{"compound": "reaction Si2Cl6* → 2 SiCl3* on Si-terminated PtSi(011) (axes b < a < c) precovered with 3.8 CH2CHCH2 per nm²", "system": "A = 1.58 nm²", "method": "rev-vdW-DF2", "remark": "this method missed its lab check on clean surfaces' barriers; the barrier may be too low, as DFT didn't follow the whole path; DFT didn't follow the whole path", "activation energy from the adsorbed reactant [eV]": 1.31, "apparent activation barrier, referenced to the gas-phase reactant [eV]": 0.70}
{"compound": "the reaction RuCp2* → Ru(Cp)* + (Cp)* on Al-terminated RuAl(100) precovered with 22.3 Ru per nm²", "system": "1.61 nm² cell", "method": "optB88-vdW//rev-vdW-DF2", "remark": "the same calculation in rev-vdW-DF2 missed its lab check on clean surfaces' barriers; an adsorbate's ring lies on the surface, and has nearly left its metal; it may split as it lands; the program warned about an electronic state; the search may have missed a lower arrangement of the layer", "activation energy from the adsorbed reactant [eV]": 0.05}
{"compound": "dissociation of Ni(CH3N(CH2)CH2CH2N(CH3)CH3)Cl2* into NiCl2* and CH3N(CH2)CH2CH2N(CH3)CH3* on Al/Ni-terminated NiAl(110)", "method": "optB88-vdW//rev-vdW-DF2", "remark": "the same calculation in rev-vdW-DF2 missed its lab check", "activation energy from the adsorbed reactant [eV]": 0.49}
{"compound": "reaction Ir(CH2CHCHCH2)(Cp)* → Ir(CH2CHCCH2)(Cp)* + H* on Ir(211) precovered with 1.6 (Cp) per nm²", "system": "A = 1.82 nm²", "method": "r²SCAN+rVV10//rev-vdW-DF2", "remark": "the same calculation in rev-vdW-DF2 missed its lab check on clean surfaces' barriers", "activation energy from the adsorbed reactant [eV]": 0.90, "apparent activation barrier, referenced to the gas-phase reactant [eV]": -3.40}
{"compound": "reaction Zr(N(CH3)2)3(Cp)* → Zr(N(CH3)2)2(Cp)* + N(CH3)2* on Si-terminated ZrSi2(021) (axes c < a < b)", "method": "RPBE//rev-vdW-DF2", "remark": "the reactant is unbound in this method, so this means little", "activation energy from the adsorbed reactant [eV]": 0.51}
{"compound": "SiF2I* → SiF2* + I* on Si-terminated HfSi(210) (b < c < a)", "method": "optB88-vdW//rev-vdW-DF2", "remark": "the same calculation in rev-vdW-DF2 missed its lab check", "activation energy from the adsorbed reactant [eV]": 0.07}
{"compound": "the reaction Mo(NH3)P(PF3)2* → Mo(NH3)P(PF3)* + PF3* on Mo/N-terminated β-Mo2N(001)", "method": "r²SCAN+rVV10//rev-vdW-DF2", "remark": "the same calculation in rev-vdW-DF2 missed its lab check; only an estimate, as no saddle converged", "activation energy from the adsorbed reactant [eV]": 1.20}
{"compound": "HCOOH* → HCOO* + H* on EtCp-precovered Rh(111) (1.9 EtCp/nm²)", "system": "A = 1.57 nm²", "method": "rev-vdW-DF2", "remark": "this method missed its lab check on clean surfaces' barriers", "activation energy from the adsorbed reactant [eV]": 0.13, "reverse activation barrier from the separately adsorbed products [eV]": 0.88}
{"compound": "the reaction HI* → H* + I* on Mo(110) precovered with 2.7 CH2CHCH2 per nm²", "system": "1.12 nm² cell", "method": "r²SCAN+rVV10//rev-vdW-DF2", "remark": "the same calculation in rev-vdW-DF2 missed its lab check on clean surfaces' barriers", "activation energy from the adsorbed reactant [eV]": 0.37, "reverse activation barrier from the separately adsorbed products [eV]": 3.04}
{"compound": "reaction Ru(C6H6)(tmm)* → Ru(C6H6)* + tmm* on Ru(0001) precovered with 10.1 O per nm²", "system": "1.59 nm² cell, tmm: trimethylenemethane", "method": "r²SCAN+rVV10//rev-vdW-DF2", "remark": "the same calculation in rev-vdW-DF2 missed its lab check on clean surfaces' barriers; the path may rise further; only an estimate, as no saddle converged", "activation energy from the adsorbed reactant [eV]": 0.69, "apparent activation barrier, referenced to the gas-phase reactant [eV]": -0.69}
{"compound": "the reaction Co(tmeda)Cl2* → Co(CH3N(CH2)CH2CH2N(CH3)CH3)Cl2* + H* on Co/Si-terminated CoSi(100) precovered with 3.8 I per nm²", "system": "1.56 nm² cell, tmeda: tetramethylethylenediamine", "method": "optB88-vdW//rev-vdW-DF2", "remark": "the same calculation in rev-vdW-DF2 missed its lab check on clean surfaces' barriers; the search may have missed a lower arrangement of the layer", "activation energy from the adsorbed reactant [eV]": 1.49}
{"compound": "surface step cyclo-CCH2CHCHCHCH2CH2CH* → cyclo-CCHCH2CH2CHCHCHCH* + H* on θ-CuAl2(101) (Al/Cu termination)", "method": "rev-vdW-DF2", "remark": "this method missed its lab check", "activation energy from the adsorbed reactant [eV]": 1.13}
{"compound": "reaction Si2Cl6* → 2 SiCl3* on Ni/Si-terminated NiSi(010) (axes b < a < c)", "method": "rev-vdW-DF2", "remark": "this method missed its lab check; a lower path, on which other bonds change too, may exist; DFT didn't follow the whole path", "activation energy from the adsorbed reactant [eV]": 0.27, "apparent activation barrier, referenced to the gas-phase reactant [eV]": -0.27}
{"compound": "reaction Zr(cyclo[C(CH2)CHCHCHCH])(CH3O)(MeCp)(CH3)* → Zr(CH3O)(MeCp)(CH3)* + cyclo[C(CH2)CHCHCHCH]* on Al-terminated D023-ZrAl3(110)", "method": "rev-vdW-DF2", "remark": "this method missed its lab check; the saddle is mainly another motion than the bond's breaking", "activation energy from the adsorbed reactant [eV]": 1.17}
{"compound": "Ni(CH2CHCH2)2* → Ni(CH2CHCH2)(CH2CHCH)* + H* on the Al-terminated Ni2Al3(10-11) surface", "method": "r²SCAN+rVV10//rev-vdW-DF2", "remark": "the same calculation in rev-vdW-DF2 missed its lab check", "activation energy from the adsorbed reactant [eV]": 0.82, "apparent activation barrier, referenced to the gas-phase reactant [eV]": -2.63}
{"compound": "iodine transfer from ScI2* to the Sc/Si-terminated ScSi(010) surface (c < a < b axis convention) to give ScI* and I*", "method": "r²SCAN+rVV10//rev-vdW-DF2", "remark": "the same calculation in rev-vdW-DF2 missed its lab check", "activation energy from the adsorbed reactant [eV]": 1.00}
{"compound": "reaction Hf(N(CH3)2)3Cp(NH)* → Hf(N(CH3)2)2Cp(NH)* + N(CH3)2* on Hf/N-terminated HfN(100)", "method": "optB88-vdW//rev-vdW-DF2", "remark": "the same calculation in rev-vdW-DF2 missed its lab check", "activation energy from the adsorbed reactant [eV]": 0.47}
{"compound": "the reaction SiH2Cl2* → SiH2Cl* + Cl* on Si-terminated TaSi2(10-12) precovered with 15.7 F per nm²", "system": "1.53 nm² cell", "method": "r²SCAN+rVV10//rev-vdW-DF2", "remark": "the same calculation in rev-vdW-DF2 missed its lab check on clean surfaces' barriers; the surface itself rearranges; the layer rearranges into a lower form than its reference; it may split as it lands; the layer has a lower arrangement that the search missed; counts from the reactant's rearranged layer; the top may be too high, as its layer is in a higher form than the reactant's; the search may have missed a lower arrangement of the layer; may include a further rebuilding of the surface", "activation energy from the adsorbed reactant [eV]": 3.20}
{"compound": "CO2(ads) → CO(ads) + O(ads) on Al/Cu-terminated η2-CuAl(001) in the b < c < a axis setting", "method": "optB88-vdW//rev-vdW-DF2", "remark": "the same calculation in rev-vdW-DF2 missed its lab check", "activation energy from the adsorbed reactant [eV]": 0.81, "apparent activation barrier, referenced to the gas-phase reactant [eV]": -0.90}
{"compound": "reaction SiH3N(CH3)2* → SiH2N(CH3)2* + H* on Ni-terminated δ-Ni2Si(100) (axes b < a < c) precovered with 2.9 PF3 per nm²", "system": "A = 1.05 nm²", "method": "RPBE//rev-vdW-DF2", "remark": "the layer rearranges into a higher form than its reference, and a lower one may exist; an adsorbed state may be short-lived; it may split as it lands", "activation energy from the adsorbed reactant [eV]": 0.10}
{"compound": "elementary step CH3C(CH)NCCHN* → CH2C(CH)NCCHN* + H* at the Co/Si-terminated (110) surface of CoSi2", "method": "optB88-vdW//rev-vdW-DF2", "remark": "the same calculation in rev-vdW-DF2 missed its lab check", "activation energy from the adsorbed reactant [eV]": 1.01}
{"compound": "H loss from SiH2I2* to give SiHI2* and H* on the Si-terminated (111) facet of C54-type TiSi2 already carrying 8.8 Si adatoms per nm²", "system": "A = 1.36 nm²", "method": "rev-vdW-DF2", "remark": "this method missed its lab check on clean surfaces' barriers", "activation energy from the adsorbed reactant [eV]": 0.80, "reverse activation barrier from the separately adsorbed products [eV]": 1.44, "apparent activation barrier, referenced to the gas-phase reactant [eV]": 0.25}